First-principles data

When the (11-20) surface of Pb2SSe [R-3m] (8.6 Å film) is calculated with LDA (remark: doubtful: it includes the strain energy of another functional's geometry), the E_surf is 0.46 J/m2.
When the (112̄0) surface of Zn₃SSeTe [P3m1] (8.1 Å thick film) is calculated with PBE+D3(BJ), the ionization potential is 5.40 eV.